Calculated properties

- rhodium in titanium at 800 K: r2SCAN free energy of segregation to grain boundaries -0.628 eV, segregation energy at the deepest site -0.770 eV, volume added per dissolved atom -4.959 Å³